{"formula": "SrMgAg4Sn2", "sg": "R-3m", "xc": "r2SCAN", "calculated E_gap [eV]": 0.0}
{"formula": "krypton", "sg": "Fm3̄m", "xc": "PBEsol+D3(BJ)", "Voigt–Reuss–Hill shear modulus [GPa]": 1.41, "VRH Young's modulus [GPa]": 3.55, "elastic stiffness constant C11 [GPa]": 3.49, "elastic stiffness constant C12 [GPa]": 1.93, "elastic stiffness constant C44 [GPa]": 2.10}
{"formula": "chalcopyrite CuBSe₂", "case": "-3% biaxial strain in the (001) plane", "xc": "r2SCAN", "median energy of optical transitions [eV]": 5.056, "strain energy per atom [meV per atom]": 14.92, "mean in-plane stress (negative in compression) [GPa]": -4.851}
{"formula": "Ag3Cd2BiO6", "sg": "C2/m", "xc": "PBEsol", "electronic density of states near the Fermi level (within about 0.4 eV) [states/eV per atom]": 0.243, "Voigt–Reuss–Hill shear modulus [GPa]": 21.52, "VRH Young's modulus [GPa]": 60.28, "Poisson's ratio νH in the Hill approximation": 0.401, "aggregate compressional wave velocity VP [km s⁻¹]": 4.133, "polycrystalline transverse sound velocity [km s⁻¹]": 1.682}